First-principles data

DFT (r2SCAN) predicts that In2Al5As4P3 in R3m, no. 160 (biaxially strained by -0.5% in the (0001) plane) has a volume per atom of 23 Å^3/atom.